Calculated properties

| compound | space group | case | functional | remark | result |
|---|---|---|---|---|---|
| amorphous In-Ga oxide (In:Ga = 1:1) | - | Ga atom (bonded to 4 O; 2.62 Å from the defect) at interstitial H (charge -1; as a hydroxyl; nearest metals Ga at 2.3 Å, Ga at 2.5 Å, In at 2.6 Å, Ga at 2.6 Å and In at 2.9 Å) | HSE06 on r2SCAN geometries | such values missed their lab check; a learned potential made the glass; metals trap two of the electrons, and in HSE06 such forms are almost never as stable as charge +1; includes a lasting rearrangement of the glass | quadrupole coupling C_Q of ⁷¹Ga -15.9 MHz |
| nitrided SiO2 film on the polar 4H-SiC surfaces | - | Si atom (bonded to 4 O at 1.61 to 1.75 Å; 2.5 Å from the defect's centre; 4.6 Å into the amorphous SiO2 from the interface at the Si face (0001) of 4H-SiC) at an O vacancy (charge +1; spin moment 1 μB; 5.4 Å into the amorphous SiO2 from the interface at the C face (000-1) of 4H-SiC) in a stack | PBEsol ΔSCF on HSE06 geometries | atoms' shifts narrowly missed their lab check; one small model of the interface; the carrier is trapped on other atoms nearby; the frozen core made Si's shifts 12% too large in test molecules; includes this model's interface dipole; not converged with the cell's size | initial-state part of the Si 2p shift (relative to the mean line inside the 4H-SiC without the defect) 2.78 eV |
| non-crystalline In–Ga–Zn oxide with [In]:[Ga]:[Zn] = 1:3:2 | - | In atom (neighbours O at 2.04, 2.15, 2.18, 2.20, 2.24 and 2.36 Å; nearest metal Ga at 2.92 Å; 3.67 Å from the defect) at an O vacancy (charge +1; the missing O was bonded to 3 Ga; nearest metals Ga at 2.1 Å, Ga at 2.5 Å, Ga at 2.6 Å, Zn at 2.7 Å and Ga at 3.5 Å) | r²SCAN | a learned potential made the glass; this form is never the stable one in HSE06 | net s spin on the atom (in its PAW sphere) 0.002 electrons; net p spin on the atom (in its PAW sphere) 0.002 electrons; net d spin on the atom (in its PAW sphere) 0.001 electrons |
| Zn2SnO4 (P4122) with H on 3.12% of the O sites (1.5×10²¹ cm⁻³) | - | periodic array of neutral dopants, site beside 3 Zn and 1 Sn, at the undoped r2SCAN lattice, site symmetry 1, no spin-orbit coupling | LAK on r2SCAN geometries | not checked against measurements | shift of the valence band edge on doping (aligned at the host's cores) -0.040 eV; spectral weight kept by the valence band edge 89 %; share of the valence band edge on H 0.0 %; shift of the conduction band edge on doping (aligned at the host's cores) 0.231 eV; spectral weight kept by the conduction band edge 93 %; share of the conduction band edge on H 2.7 % |
| clean Mo(110) | - | Cl atom (bonded to 3 Mo of the surface; one of 4 alike) of reacted WCl6 (split into Cl2W (on Mo) and 4 × Cl (on Mo)), adsorbed at a surface density of 0.89 × 10¹⁴ per cm² | PBEsol ΔSCF on r2SCAN+rVV10 geometries | not checked against measurements; other products may be lower | core-level Cl 2p3/2 binding-energy shift (relative to Cl bonded to W in gaseous WCl6, after adding the adsorbate-free surface's work function) -1.52 eV |
| clean Au(111) | - | etch step SF6(g) → F (on 2 Au) + SF5 (on 2 Au), where the SF5 is held only through its F, with no bond from its S to the surface (SF6 breaking its S-F bond), surface unit cell of 1.16 nm² | r2SCAN+rVV10 | the saddle covers only a later part of the step; the saddle may be that of another motion | Bader charge of the reacting S atom at the transition state 2.60 e; Bader charge of the reacting F atom at the transition state -0.65 e |
| AlN (10-10) surface, bare before adsorption, with 13.0 × 10¹⁴ Cl atoms/cm² adsorbed | - | reaction Cl(g) → Cl(surface), surface unit cell of 0.93 nm² | r2SCAN+rVV10 | not checked against measurements; a rebuilt layer, which a real surface needn't reach | mean reaction energy (from zero up to this coverage) -2.73 eV |
| beta-Si3N4 | No. 176 | Si–Ti defect pair (Si_N–Ti_Si), charge +2, spin 3/2, on the N site with 3 Si at a mean 1.74 Å, about Cs symmetry, nucleus: Ti with 5 N at 2.34 to 2.75 Å and 3 Si at 2.56 to 2.66 Å, part of the defect and with the most spin | DD-PBE0 on HSE06 geometries | transition-metal guests' couplings missed their lab check; the ground state is unsure; the orbital term is left out, and may be large | axial ⁴⁷Ti hyperfine coupling b (A∥ = a + 2b) 0.94 MHz |
| individual Pd atom on the (0001) surface of Os | - | - | transition-state theory on r2SCAN+rVV10 | this method missed its lab check on barriers | rate per path of hopping in the easiest direction (25 °C) 5.1e+08 s⁻¹; rate per path of hopping in the easiest direction (100 °C) 2.7e+09 s⁻¹; rate per path of hopping in the easiest direction (250 °C) 1.8e+10 s⁻¹; rate per path of hopping in the easiest direction (400 °C) 5.3e+10 s⁻¹ |
| hydrogen interstitial (H_i) in amorphous In-Y oxide with In:Y = 5:1 | - | averaged across sites | HSE06 | a learned potential made the glass; not checked against measurements | lowest single-hop barrier (charge +1, the proton moves to another O) 0.68 eV |
| atomic F on the Pd(111) surface | - | the most weakly bound atom of an adsorbed layer of 10.1 F atoms/nm² (6 per cell), with the others left on the surface, most stable site | rev-vdW-DF2 | metastable, as a structure with a displaced host atom lies lower | vibrational frequency of F in the fixed host (lowest of three modes) 52 cm⁻¹; vibrational frequency of F in the fixed host (middle of three modes) 209 cm⁻¹; vibrational frequency of F in the fixed host (highest of three modes) 341 cm⁻¹ |
| CuAu-I ordered InGaAs2 | No. 115 | Sn–Zn defect pair (Sn_In–Zn_Ga), atomically ordered alloy, global-minimum geometry for each charge state q | HSE06 | not checked against measurements | relaxation volume (charge 0) 0.4 Å³; slope of the formation energy with tensile biaxial strain in the (001) plane (charge 0) -16 meV/%; slope of the formation energy with tensile strain under uniaxial stress along [100] of the tetragonal cell (charge 0) -8 meV/% |